We ran PET-OMAD-S (machine-learned potential) on Pt<sub>7</sub>Au [Fm-3m, No. 225] and found that its energy of formation is 0.02 eV/atom. We ran optB88-vdW on HgInGaTe<sub>4</sub> [Ama2, No. 40] and found that its energy of formation is -0.29 eV/atom. When Ga<sub>2</sub>Sn [P6<sub>3</sub>/mmc, No. 194] is calculated with DFT (PBEsol), the energy of formation is 0.04 eV/atom. When Ge4S2SeTe [Pmmm] is calculated with PET-OMAD-S (machine-learned potential), the energy of formation is -0.16 eV/atom. We ran r2SCAN meta-GGA on HfNb<sub>3</sub>Al<sub>2</sub>C<sub>2</sub> [P3m1, No. 156] and found that its energy of formation is -0.68 eV/atom. When HgZnSeTe [R3m, No. 160] is calculated with DFT (PBEsol), the energy of formation is -0.33 eV/atom. When W<sub>2</sub>Re<sub>2</sub>SSe<sub>7</sub> [Pm, No. 6] is calculated with DFT-LDA (remark: doubtful: it includes the strain energy of another functional's geometry), the energy of formation is -0.42 eV/atom. We ran DFT (PBEsol) on InAlO<sub>3</sub> [R3, No. 146] and found that its energy of formation is -2.30 eV/atom.